{"compound": "a-InGaO (In:Ga = 3:1)", "system": "O atom (bonded to 3 In and 1 Ga; 2.86 Å from the defect) at an O vacancy (charge 0; the missing O was bonded to 4 In; nearest metals In at 1.7 Å, In at 2.3 Å, In at 2.6 Å, In at 2.7 Å and Ga at 2.9 Å)", "method": "LAK on r2SCAN geometries", "remark": "such values missed their lab check; a learned potential made the glass; it may ionize in a larger cell", "¹⁷O quadrupolar coupling constant C_Q [MHz]": 3.21}
{"compound": "amorphous In-Zn oxide (In:Zn = 1:3)", "system": "O atom (bonded to 1 In and 3 Zn at 1.91 to 2.32 Å), defect-free, quenched sample 7", "method": "r2SCAN with semicore states", "remark": "such values missed their lab check; a learned potential made the glass", "¹⁷O quadrupolar coupling constant C_Q [MHz]": -3.59}
{"compound": "a-InGaO (In:Ga = 2:1)", "system": "O atom (bonded to 3 In and 1 Ga; 2.94 Å from the defect) at an O vacancy holding one H (charge +1; as H on metal; the missing O was bonded to 4 In; nearest metals In at 2.1 Å, In at 2.1 Å, In at 2.4 Å, In at 2.5 Å and Ga at 3.4 Å)", "method": "HSE06 on r2SCAN geometries", "remark": "such values missed their lab check; a learned potential made the glass", "¹⁷O quadrupolar coupling constant C_Q [MHz]": 3.44}
{"compound": "a-InGaO (In:Ga = 1:5)", "system": "O atom (bonded to 1 In and 2 Ga; 1.86 Å from the defect) at interstitial H (charge +1; as a hydroxyl; nearest metals Ga at 2.4 Å, Ga at 2.6 Å, Ga at 2.7 Å, In at 2.8 Å and In at 2.9 Å)", "method": "LAK on r2SCAN geometries", "remark": "such values missed their lab check; a learned potential made the glass", "¹⁷O quadrupolar coupling constant C_Q [MHz]": -4.53}
{"compound": "amorphous oxide with a metal composition of In:Ga:Zn = 2:3:1", "system": "O atom (bonded to 1 In and 2 Ga; to 1 In and 3 Ga without the defect; 2.81 Å from the defect) at interstitial H (charge -1; as a hydroxyl; nearest metals In at 2.6 Å, Ga at 2.8 Å, In at 2.9 Å, Ga at 3.0 Å and In at 3.1 Å)", "method": "LAK on r2SCAN geometries", "remark": "such values missed their lab check; a learned potential made the glass; metals trap two of the electrons, and in HSE06 such forms are almost never as stable as charge +1; includes a lasting rearrangement of the glass", "¹⁷O quadrupolar coupling constant C_Q [MHz]": 5.10}
{"compound": "a-InZnO (In:Zn = 2:1)", "system": "O atom (neighbours In at 2.02 Å (which has 5 O), In at 2.11 Å (6 O), In at 2.12 Å (6 O); 2.58 Å from the defect) at interstitial H (charge -1; as H on metal; nearest metals In at 1.8 Å, In at 2.1 Å, In at 2.4 Å, Zn at 3.0 Å and Zn at 3.1 Å)", "method": "LAK on r2SCAN geometries", "remark": "such values missed their lab check; a learned potential made the glass; usually not the lowest form at this charge", "¹⁷O quadrupolar coupling constant C_Q [MHz]": 4.13, "EFG asymmetry parameter η": 0.41}
{"compound": "non-crystalline Ga2O3", "system": "O atom (bonded to 3 Ga; 2.88 Å from the defect) at an O vacancy holding one H (charge +1; as H on metal; the missing O was bonded to 3 Ga; nearest metals Ga at 2.0 Å, Ga at 2.0 Å, Ga at 2.2 Å, Ga at 3.1 Å and Ga at 3.3 Å)", "method": "HSE06 on r2SCAN geometries", "remark": "such values missed their lab check; a learned potential made the glass", "¹⁷O quadrupolar coupling constant C_Q [MHz]": 4.92}
{"compound": "a-GaZnO (Ga:Zn = 2:1)", "system": "O atom (bonded to 2 Ga and 1 Zn; 3.47 Å from the defect) at interstitial H (charge +1; as a hydroxyl; nearest metals Ga at 2.4 Å, Zn at 2.4 Å, Ga at 2.6 Å, Ga at 3.1 Å and Ga at 3.3 Å)", "method": "r²SCAN", "remark": "such values missed their lab check; a learned potential made the glass", "¹⁷O quadrupolar coupling constant C_Q [MHz]": 4.92, "EFG asymmetry parameter η": 0.84}
{"compound": "amorphous oxide with a metal composition of In:Ga:Zn = 1:1:4", "system": "O atom (neighbours Zn at 1.93 Å (which has 3 O), Zn at 1.96 Å (4 O), Zn at 1.97 Å (4 O), Zn at 2.13 Å (5 O); 2.8 Å from the defect) at an O vacancy holding two H (charge 0; as two H on metals; the missing O was bonded to 1 In, 1 Ga and 2 Zn; nearest metals Ga at 1.8 Å, Zn at 2.1 Å, In at 2.4 Å, Zn at 2.6 Å and Ga at 3.3 Å)", "method": "LAK on r2SCAN geometries", "remark": "such values missed their lab check; a learned potential made the glass", "¹⁷O quadrupolar coupling constant C_Q [MHz]": 2.70, "EFG asymmetry parameter η": 0.43}
{"compound": "amorphous oxide with a metal composition of In:Ga:Zn = 3:2:1", "system": "O atom (bonded to 2 In and 2 Zn; 3.90 Å from the defect) at interstitial H (charge +1; as a hydroxyl; nearest metals Zn at 2.4 Å, Ga at 2.5 Å, Zn at 2.5 Å, In at 2.9 Å and In at 3.1 Å)", "method": "LAK on r2SCAN geometries", "remark": "such values missed their lab check; a learned potential made the glass", "¹⁷O quadrupolar coupling constant C_Q [MHz]": 2.34}
{"compound": "a-GaZnO (Ga:Zn = 1:5)", "system": "O atom (bonded to 3 Ga; 3.79 Å from the defect) at interstitial H (charge -1; as a hydroxyl; nearest metals Zn at 2.4 Å, Ga at 2.4 Å, Zn at 2.5 Å, Zn at 2.7 Å and Zn at 2.7 Å)", "method": "LAK on r2SCAN geometries", "remark": "such values missed their lab check; a learned potential made the glass; metals trap two of the electrons, and in HSE06 such forms are almost never as stable as charge +1; includes a lasting rearrangement of the glass", "¹⁷O quadrupolar coupling constant C_Q [MHz]": 4.89}
{"compound": "amorphous In-Ga-Zn oxide (In:Ga:Zn = 2:1:1)", "system": "O atom (bonded to 3 In and 1 Ga; 2.54 Å from the defect) at an O vacancy with one H 2.6 Å away (charge -1; as H on metal; the missing O was bonded to 3 In; the metals nearest to the vacant site are In at 1.7 Å, In at 1.8 Å, In at 2.3 Å, In at 3.1 Å and Ga at 3.4 Å)", "method": "LAK on r2SCAN geometries", "remark": "such values missed their lab check; a learned potential made the glass; it may ionize in a larger cell; metals trap two of the electrons, and in HSE06 such forms are almost never as stable as charge +1", "¹⁷O quadrupolar coupling constant C_Q [MHz]": 1.78}
{"compound": "amorphous oxide with a metal composition of In:Ga:Zn = 5:1:6", "system": "O atom (bonded to 2 In and 2 Zn; 3.82 Å from the defect) at interstitial H (charge -1; as a hydroxyl; nearest metals In at 2.7 Å, Zn at 2.7 Å, Ga at 2.8 Å, Zn at 2.8 Å and Zn at 3.3 Å)", "method": "LAK on r2SCAN geometries", "remark": "such values missed their lab check; a learned potential made the glass; it may ionize in a larger cell; metals trap two of the electrons, and in HSE06 such forms are almost never as stable as charge +1", "¹⁷O quadrupolar coupling constant C_Q [MHz]": -2.04}
{"compound": "amorphous In2O3", "system": "O atom (bonded to 3 In; 3.79 Å from the defect) at an O vacancy (charge 0; the missing O was bonded to 4 In; nearest metals In at 1.7 Å, In at 2.2 Å, In at 2.3 Å, In at 2.6 Å and In at 3.8 Å)", "method": "r²SCAN", "remark": "such values missed their lab check; a learned potential made the glass; it may ionize in a larger cell; includes a lasting rearrangement of the glass", "¹⁷O quadrupolar coupling constant C_Q [MHz]": 4.62, "EFG asymmetry parameter η": 0.43}
{"compound": "a-GaZnO (Ga:Zn = 5:1)", "system": "O atom (bonded to 3 Ga at 1.83 to 1.98 Å) (the lower in coupling of 2 such), sample 7, generated by quenching, no defect introduced", "method": "r2SCAN with semicore states", "remark": "such values missed their lab check; a learned potential made the glass", "¹⁷O quadrupolar coupling constant C_Q [MHz]": 5.28}
{"compound": "a-InZnO (In:Zn = 1:1)", "system": "O atom (bonded to 1 In and 2 Zn; 3.82 Å from the defect) at an O vacancy holding two H (charge +2; as one H on metal and a hydroxyl; the missing O was bonded to 3 In and 1 Zn; nearest metals Zn at 1.8 Å, In at 2.2 Å, In at 2.3 Å, In at 2.8 Å and In at 3.0 Å)", "method": "LAK on r2SCAN geometries", "remark": "such values missed their lab check; a learned potential made the glass", "¹⁷O quadrupolar coupling constant C_Q [MHz]": 3.05}
{"compound": "amorphous In-Ga-Zn oxide (In:Ga:Zn = 4:1:1)", "system": "O atom (bonded to 3 In and 1 Zn; 2.88 Å from the defect) at interstitial H (charge +1; as a hydroxyl; nearest metals Zn at 2.5 Å, In at 2.6 Å, In at 2.6 Å, In at 3.3 Å and Zn at 3.4 Å)", "method": "HSE06 on r2SCAN geometries", "remark": "such values missed their lab check; a learned potential made the glass", "¹⁷O quadrupolar coupling constant C_Q [MHz]": -1.66}
{"compound": "a-InZnO (In:Zn = 5:1)", "system": "O atom (bonded to 3 In and 1 Zn; 3.25 Å from the defect) at interstitial H (charge -1; as H on metal; nearest metals Zn at 1.7 Å, In at 2.2 Å, In at 2.4 Å, Zn at 3.1 Å and In at 3.1 Å)", "method": "LAK on r2SCAN geometries", "remark": "such values missed their lab check; a learned potential made the glass; usually not the lowest form at this charge; includes a lasting rearrangement of the glass", "¹⁷O quadrupolar coupling constant C_Q [MHz]": -1.09}
{"compound": "non-crystalline InGaZnO4 formed by cooling at 3 kelvin per picosecond", "system": "O atom (bonded to 2 Ga and 2 Zn; to 1 Ga and 2 Zn without the defect; 3.17 Å from the defect) at an O vacancy holding one H (charge -1; as H on metal; the missing O was bonded to 2 In and 2 Zn; nearest metals In at 1.7 Å, Zn at 1.9 Å, In at 2.1 Å, Zn at 2.4 Å and Ga at 3.4 Å)", "method": "HSE06 on r2SCAN geometries", "remark": "such values missed their lab check; a learned potential made the glass; it may ionize in a larger cell; metals trap two of the electrons, and in HSE06 such forms are almost never as stable as charge +1", "¹⁷O quadrupolar coupling constant C_Q [MHz]": 1.97}
{"compound": "amorphous In-Ga-Zn oxide (In:Ga:Zn = 2:1:2)", "system": "O atom (bonded to 1 In and 3 Zn; 3.83 Å from the defect) at an O vacancy (charge +2; the missing O was bonded to 2 In, 1 Ga and 1 Zn; nearest metals Zn at 2.0 Å, Ga at 2.5 Å, In at 2.6 Å, In at 2.7 Å and Ga at 2.8 Å)", "method": "HSE06 on r2SCAN geometries", "remark": "such values missed their lab check; a learned potential made the glass", "¹⁷O quadrupolar coupling constant C_Q [MHz]": 1.71}
{"compound": "amorphous In-Ga-Zn oxide (In:Ga:Zn = 1:4:1)", "system": "O atom (bonded to 1 In, 2 Ga and 1 Zn at 1.85 to 2.22 Å), defect-free, quenched sample 5", "method": "r2SCAN with semicore states", "remark": "such values missed their lab check; a learned potential made the glass", "¹⁷O quadrupolar coupling constant C_Q [MHz]": 3.35}
{"compound": "amorphous oxide with a metal composition of In:Ga:Zn = 2:1:3", "system": "O atom (bonded to 2 Ga and 1 Zn at 1.82 to 2.01 Å), sample 3, generated by quenching, no defect introduced", "method": "r2SCAN with semicore states", "remark": "such values missed their lab check; a learned potential made the glass", "¹⁷O quadrupolar coupling constant C_Q [MHz]": 5.52}
{"compound": "amorphous oxide with a metal composition of In:Ga:Zn = 1:1:2", "system": "O atom (bonded to 1 In, 1 Ga and 2 Zn at 1.84 to 2.33 Å), sample 8, generated by quenching, no defect introduced", "method": "r2SCAN with semicore states", "remark": "such values missed their lab check; a learned potential made the glass; the sign means little, as η is near 1", "¹⁷O quadrupolar coupling constant C_Q [MHz]": -3.34}
{"compound": "a-InGaO (In:Ga = 1:1)", "system": "O atom (bonded to 2 In and 1 Ga; 3.28 Å from the defect) at an O vacancy (charge +2; the missing O was bonded to 3 In and 1 Ga; nearest metals In at 2.0 Å, In at 2.1 Å, Ga at 2.3 Å, In at 2.5 Å and Ga at 3.3 Å)", "method": "LAK on r2SCAN geometries", "remark": "such values missed their lab check; a learned potential made the glass", "¹⁷O quadrupolar coupling constant C_Q [MHz]": 2.20}
{"compound": "a-InGaO (In:Ga = 1:2)", "system": "O atom (bonded to 1 In and 2 Ga; to 2 In and 1 Ga without the defect; 1.51 Å from the defect) at an O vacancy holding one H (charge -1; as H on metal; the missing O was bonded to 3 Ga; nearest metals Ga at 2.0 Å, Ga at 2.0 Å, Ga at 2.6 Å, In at 3.2 Å and Ga at 3.3 Å)", "method": "HSE06 on r2SCAN geometries", "remark": "such values missed their lab check; a learned potential made the glass; metals trap two of the electrons, and in HSE06 such forms are almost never as stable as charge +1", "¹⁷O quadrupolar coupling constant C_Q [MHz]": 5.11}
{"compound": "amorphous oxide with a metal composition of In:Ga:Zn = 10:1:1", "system": "O atom (bonded to 3 In; 3.18 Å from the defect) at an O vacancy (charge +2; the missing O was bonded to 4 In; nearest metals In at 2.2 Å, In at 2.4 Å, In at 2.7 Å, In at 2.8 Å and In at 3.5 Å)", "method": "r²SCAN", "remark": "such values missed their lab check; a learned potential made the glass", "¹⁷O quadrupolar coupling constant C_Q [MHz]": 5.05, "EFG asymmetry parameter η": 0.66}
{"compound": "amorphous oxide with a metal composition of In:Ga:Zn = 1:3:6", "system": "O atom (bonded to 1 In and 3 Zn at 1.90 to 2.07 Å), sample 7, generated by quenching, no defect introduced", "method": "LAK on r2SCAN geometries", "remark": "such values missed their lab check; a learned potential made the glass", "¹⁷O quadrupolar coupling constant C_Q [MHz]": -1.19}
{"compound": "amorphous Ga-Zn oxide (Ga:Zn = 1:1)", "system": "O atom (bonded to 2 Ga and 1 Zn; 3.64 Å from the defect) at an O vacancy (charge 0; the missing O was bonded to 2 Ga and 1 Zn; nearest metals Ga at 1.5 Å, Ga at 1.6 Å, Zn at 2.3 Å, Zn at 3.3 Å and Ga at 3.6 Å)", "method": "HSE06 on r2SCAN geometries", "remark": "such values missed their lab check; a learned potential made the glass", "¹⁷O quadrupolar coupling constant C_Q [MHz]": -5.03}
{"compound": "amorphous In-Ga-Zn oxide (In:Ga:Zn = 1:3:2)", "system": "O atom (bonded to 3 Ga; 2.86 Å from the defect) at an O vacancy (charge +2; the missing O was bonded to 3 Ga; nearest metals Ga at 1.9 Å, Ga at 2.1 Å, Ga at 2.4 Å, Ga at 3.3 Å and Ga at 3.3 Å)", "method": "LAK on r2SCAN geometries", "remark": "such values missed their lab check; a learned potential made the glass; includes a lasting rearrangement of the glass", "¹⁷O quadrupolar coupling constant C_Q [MHz]": 4.90}
{"compound": "amorphous oxide with a metal composition of In:Ga:Zn = 1:2:1", "system": "O atom (bonded to 1 In, 1 Ga and 1 Zn; 3.82 Å from the defect) at interstitial H (charge +1; as a hydroxyl; nearest metals Zn at 2.3 Å, In at 2.4 Å, Ga at 2.6 Å, In at 2.6 Å and Ga at 2.8 Å)", "method": "r²SCAN", "remark": "such values missed their lab check; a learned potential made the glass", "¹⁷O quadrupolar coupling constant C_Q [MHz]": 3.82, "EFG asymmetry parameter η": 0.59}
{"compound": "a-GaZnO (Ga:Zn = 1:2)", "system": "O atom (bonded to 4 Zn; 2.71 Å from the defect) at an O vacancy (charge 0; the missing O was bonded to 4 Zn; nearest metals Zn at 1.4 Å, Zn at 1.4 Å, Zn at 1.7 Å, Zn at 3.1 Å and Zn at 3.4 Å)", "method": "LAK on r2SCAN geometries", "remark": "such values missed their lab check; a learned potential made the glass", "¹⁷O quadrupolar coupling constant C_Q [MHz]": -1.82}